crystal  symmetry  case  theory  calculated band gap [eV]  expt.
K2CN2  C2/m  -  DD-RSH-CAM  6.57  -
PdIr4  I4/m  -  PBEsol  0.00  -
V2CGe MAX phase  -  shear strain of +3.38% between the [1-100] and [11-20] directions  HSE06  0.00  unstrained V2CGe (MAX phase, P63/mmc): band gap 0 eV (a metal, no gap)
ZrGeS3Te  P3m1  with the lattice vectors of ZrSnS3Te  HSE06  0.00  -